When C on N's site next to O on N's site in wurtzite AlN (space group P63mc) (in its lowest form at each charge) is calculated with DFT-HSE06 (remark: the pair may not be bound; not checked against measurements), the transition level above valence band (+2/+1) is 0.21 eV, the pressure coefficient of the transition level's height above the valence band (+2/+1) is -8 meV/GPa and the pressure coefficient of the transition level's depth below the conduction band (+2/+1) is 52 meV/GPa. When Sb on Ga's site in GaAl7N8 (space group Cm) (an ordered alloy) is calculated with r2SCAN with HSE06 band edges (remark: the host's gap may be too narrow), the transition level above valence band (0/-1) is 4.73 eV and the transition level below conduction band (0/-1) is 0.50 eV. We ran DD-r2SCAN on Pt substituting for Ga (PtGa) in cubic gallium monoarsenide (net spin 2 μB at charge +1 and 3 μB at charge 0) (remark: the spin is unsure) and found that its transition level above valence band (+1/0) is 0.23 eV and its transition level below conduction band (+1/0) is 1.11 eV. We ran r2SCAN+rVV10 on free-standing h-BN monolayer with an Na adatom (remark: such values missed their lab check) and found that its transition level above valence band (+1/0) is 2.30 eV and its transition level relative to the vacuum level (+1/0) is -3.74 eV. When Ge on P's site in zinc-blende InP (space group F-43m) is calculated with DD-RSH-CAM (remark: this method missed its lab check), the transition level above valence band (0/-1) is 0.46 eV and the transition level below conduction band (0/-1) is 0.99 eV. Experiment gives InP (F-43m) a defect level above the valence band of 210 meV, or 0.21 eV (for Ge, acceptor, P site). We ran r2SCAN+rVV10 + spin-orbit coupling on freestanding 1T-SnS₂ monolayer with one H adatom (remark: such values missed their lab check) and found that its transition level above valence band (+1/0) is 1.50 eV, its transition level below conduction band (+1/0) is 0.46 eV, its transition level relative to the vacuum level (+1/0) is -5.62 eV, its transition level above valence band (0/-1) is 2.05 eV, its transition level below conduction band (0/-1) is -0.09 eV and its transition level relative to the vacuum level (0/-1) is -5.06 eV. When Zr_W+V_Se defect complex in free-standing 2H-WSe₂ single layer is calculated with DFT-HSE06 (remark: such values missed their lab check), the transition level above valence band (-1/-2) is 1.56 eV, the transition level below conduction band (-1/-2) is 0.52 eV and the transition level relative to the vacuum level (-1/-2) is -3.92 eV. We ran r2SCAN with HSE06 band edges on the Ni interstitial (Niᵢ) in wurtzite beryllium monoxide (remark: a lower state may be missing; less sure for a partly filled d or f shell; an unsure finite-size correction; the host's gap may be too narrow) and found that its transition level above valence band (+2/+1) is 3.98 eV and its transition level below conduction band (+2/+1) is 5.59 eV.